PET-OMat-S (machine-learned potential) gives Cd5SSe2Te2 (R3m) (-4.5% biaxial strain in the (0001) plane, other dimensions held) an energy relative to the unstrained structure of 41.23 meV per atom and an average of the two in-plane principal stresses (tension taken as positive) of -5.124 GPa. SevenNet-0+D3(BJ) (machine-learned potential) predicts that BiIn2SbTe6 (R3m, #160) (under biaxial strain of -2% in the (001) plane) has an energy relative to the unstrained structure of 4.125 meV per atom and an average of the two in-plane principal stresses (tension taken as positive) of -1.071 GPa. PET-MAD-S 1.6+D3(BJ) (machine-learned potential) predicts that tetragonal HfO2 (under biaxial strain of -0.5% in the (001) plane) has an energy relative to the unstrained structure of 1.063 meV per atom and an average of the two in-plane principal stresses (tension taken as positive) of -3.116 GPa. r²SCAN predicts that Sr3ZrTi2O9 (Cmmm) (-0.75% biaxial strain in the (001) plane) has an energy relative to the unstrained structure of 1.943 meV per atom and an average of the two in-plane principal stresses (tension taken as positive) of -3.023 GPa. SCAN predicts that CuPt-ordered GaAlAs2 (R3m, #160) (+3.6% equibiaxial strain in (0001), other strain components zero) has an energy relative to the unstrained structure of 31.93 meV per atom and an average of the two in-plane principal stresses (tension taken as positive) of 5.781 GPa. MACE-MPA-0 (machine-learned potential) gives Sr2ZrRuO6 (I4/m, #87) (under biaxial strain of -2% in the (001) plane) an energy relative to the unstrained structure of 8.791 meV per atom and an average of the two in-plane principal stresses (tension taken as positive) of -5.316 GPa. PET-OMat-S (machine-learned potential) gives Ti2NbN3 (Immm, #71) (-1.5% strain applied along the [100] axis) an energy relative to the unstrained structure of 2.371 meV per atom and a σ_uniaxial (tensile > 0) of -5.027 GPa. PET-OMat-S (machine-learned potential) gives Hf2Zr5CN6 (Cm, #8) (under biaxial strain of +2.4% in the (001) plane) an energy relative to the unstrained structure of 18.64 meV per atom and an average of the two in-plane principal stresses (tension taken as positive) of 10.13 GPa. PBEsol predicts that B4 MgSe (under biaxial strain of +1.5% in the (11-20) plane) has an energy relative to the unstrained structure of 2.190 meV per atom and an average of the two in-plane principal stresses (tension taken as positive) of 0.990 GPa. PBEsol gives SrLiSn (P63/mmc, #194) (under biaxial strain of +1% in the (0001) plane) an energy relative to the unstrained structure of 1.208 meV per atom and an average of the two in-plane principal stresses (tension taken as positive) of 0.829 GPa. PBEsol gives Cu2S (Pn-3m) (+3% biaxial strain in the (001) plane, other dimensions held) an energy relative to the unstrained structure of 14.85 meV per atom and an average of the two in-plane principal stresses (tension taken as positive) of 3.952 GPa. GFN1-xTB (tight binding) gives WMoS2Se2 (P-6m2, #187) (uniaxial [1-100] strain of +1%, laterally clamped) (remark: doubtful: it relaxed to a cell whose proportions differ from the given one's by over 8%) an energy relative to the unstrained structure of 0.906 meV per atom and a σ_uniaxial (tensile > 0) of 1.592 GPa. LDA gives rock-salt BaTe (Fm-3m) (+3.6% uniaxial strain along [001], other dimensions held) an energy relative to the unstrained structure of 11.68 meV per atom and a σ_uniaxial (tensile > 0) of 2.511 GPa. PET-OMat-S (machine-learned potential) predicts that GeSi3O8 (Immm, #71) (-4.5% strain applied along the [010] axis) has an energy relative to the unstrained structure of 28.40 meV per atom and a σ_uniaxial (tensile > 0) of -25.32 GPa. PET-MAD-S 1.6 (machine-learned potential) predicts that RbLaZr2O6 (Amm2) (+0.8% biaxial strain in the (001) plane) has an energy relative to the unstrained structure of 1.748 meV per atom and an average of the two in-plane principal stresses (tension taken as positive) of 2.427 GPa. BLYP predicts that HgMgS2 (P3m1, #156) (uniaxial [0001] strain of +2%, laterally clamped) has an energy relative to the unstrained structure of 2.667 meV per atom and a σ_uniaxial (tensile > 0) of 1.562 GPa. PET-MAD-S 1.6 (machine-learned potential) gives Co2Al5 (P63/mmc, #194) (under biaxial strain of +1.6% in the (0001) plane) an energy relative to the unstrained structure of 5.326 meV per atom and an average of the two in-plane principal stresses (tension taken as positive) of 3.863 GPa. PBE predicts that GaAlSb2 (R3m, #160) (under biaxial strain of +1% in the (0001) plane) has an energy relative to the unstrained structure of 1.832 meV per atom and an average of the two in-plane principal stresses (tension taken as positive) of 0.998 GPa. PBE gives ZrMoN2 (P-3m1) (+1.5% biaxial strain in the (0001) plane) an energy relative to the unstrained structure of 7.563 meV per atom and an average of the two in-plane principal stresses (tension taken as positive) of 6.987 GPa. SevenNet-0 (machine-learned potential) gives Ge2Sb2Te5 (Cm) (+1.2% uniaxial strain along [010]) an energy relative to the unstrained structure of 1.317 meV per atom and a σ_uniaxial (tensile > 0) of 1.077 GPa. PET-OMAD-S (machine-learned potential) gives In2GaP2As (P3m1, #156) (under biaxial strain of +3% in the (10-10) plane) an energy relative to the unstrained structure of 15.87 meV per atom and an average of the two in-plane principal stresses (tension taken as positive) of 3.336 GPa. PET-OMat-S (machine-learned potential) gives CuCo5S8 (F-43m, #216) (under biaxial strain of -0.5% in the (111) plane) an energy relative to the unstrained structure of 0.210 meV per atom and an average of the two in-plane principal stresses (tension taken as positive) of -0.778 GPa. Stillinger-Weber (force field) gives 4H-ZnS (P63mc) (+3% shear strain between [11-20] and [1-100]) an energy relative to the unstrained structure of 1.278 meV per atom and a shear stress τ of 0.744 GPa. PBEsol predicts that Ba2HfZrO6 (P4/mmm, #123) (+0.75% strain applied along the [001] axis) has an energy relative to the unstrained structure of 0.682 meV per atom and a σ_uniaxial (tensile > 0) of 2.168 GPa.